Simulation summary

compound; space group; system; method; remark; formation energy E_f [eV]
WMoO₆; No. 99; V_O[0] center (next to 1 W), 32-atom simulation cell, with respect to the elemental phases; r2SCAN; doubtful: it includes the strain energy of another functional's geometry; 3.56
sinoite (Si₂N₂O); -; V_N[0] center, 30-atom simulation cell, with respect to the elemental phases; r2SCAN; doubtful: it includes the strain energy of another functional's geometry; 6.06
LiMnAs; No. 129; Li_As[0] center, 24-atom simulation cell, with respect to the elemental phases; RPBE; doubtful: it includes the strain energy of another functional's geometry; 2.74
AlB2-type YB₂; No. 191; V_B[0] center, biaxially strained by -1% in the (0001) plane, supercell of 36 atoms, yttrium-rich; PBE; -; 1.50
RbThCuS₃; No. 63; V_Cu[0] center, 36-atom simulation cell, with respect to the elemental phases; r2SCAN; -; 1.48
As₄P; No. 8; V_As[0] center (site 4 of 8), 30-atom host supercell, P-rich regime; PBE+D3(BJ); -; 1.79
Pd₃Li₃Al₂; No. 25; V_Al[0] center (site 1 of 2), 32-atom simulation cell, with respect to the elemental phases; PBE; -; 1.31
Hf₄Ni₄PbSi₃; No. 215; Ni_Hf[0] center (site 2 of 2), 24-atom simulation cell, with respect to the elemental phases; SevenNet-0 (machine-learned potential); -; 2.57